{"formula": "ScPuNSe₂", "sg": "P4/nmm, tetragonal", "xc": "DFT (r2SCAN)", "magnetic moment [Bohr magnetons per atom]": 0.77}
{"formula": "Y₄CuZn", "sg": "P4/mmm, tetragonal", "xc": "DFT (r2SCAN)", "magnetic moment [Bohr magnetons per atom]": 0.00}
{"formula": "Cs₂KRhOF₅", "sg": "I4mm, tetragonal", "xc": "DFT (r2SCAN)", "magnetic moment [Bohr magnetons per atom]": 0.10}
{"formula": "Ba₆PtCu", "sg": "R3̄, rhombohedral", "xc": "DFT (r2SCAN)", "magnetic moment [Bohr magnetons per atom]": 0.06}
{"formula": "Ba₂O", "sg": "P4/nmm, tetragonal", "xc": "r²SCAN+rVV10", "magnetic moment [Bohr magnetons per atom]": 0.00}
{"formula": "CaGeIrO6", "sg": "P-31c", "xc": "DFT (r2SCAN)", "magnetic moment [Bohr magnetons per atom]": 0.00}
{"formula": "Ba₅PdP", "sg": "P2₁/m, monoclinic", "xc": "r²SCAN+rVV10", "magnetic moment [Bohr magnetons per atom]": 0.00}
{"formula": "YScC", "sg": "P3m1, trigonal", "xc": "r²SCAN+rVV10", "magnetic moment [Bohr magnetons per atom]": 0.00}
{"formula": "Ba2Ag2Ga", "sg": "C2/m", "xc": "DFT (r2SCAN)", "magnetic moment [Bohr magnetons per atom]": 0.00}
{"formula": "Li2NpBr6", "sg": "P-31m", "xc": "r²SCAN+rVV10", "magnetic moment [Bohr magnetons per atom]": 0.00}
{"formula": "Ba4PtN", "sg": "C2/m", "xc": "r²SCAN+rVV10", "magnetic moment [Bohr magnetons per atom]": 0.00}
{"formula": "Ba₄RhS", "sg": "C2/m, monoclinic", "xc": "r²SCAN+rVV10", "magnetic moment [Bohr magnetons per atom]": 0.00}